DFT results

We ran r²SCAN+U on SrFe3(PO4)3(011) surface in Imma, no. 74 (terminated by Sr over 2 O, half a plane of Fe, O and 2 P, from the bulk band edges) and found that its ionisation energy is 4.2 eV.